First-principles data

We ran r2SCAN+rVV10 on a surface Ru atom (bonded to 6 Al and 4 Ru, and to Br of the adsorbate; 0.1 Å above the adsorbate-free surface's top heavy atom; one of 4 alike) beside intact adsorbed TiBr4 on clean RuAl(110) (surface coverage 1.00 nm⁻²) (remark: partly dissociated, with a bond stretched by over 18%; at best metastable, as a reacted form is lower) and found that its shortest bond length Ru-Al is 2.57 Å, its longest bond length Ru-Al is 2.61 Å, its shortest bond length Ru-Ru is 2.97 Å, its longest bond length Ru-Ru is 3.00 Å and its bond length Ru-Br (to the adsorbate) is 2.74 Å.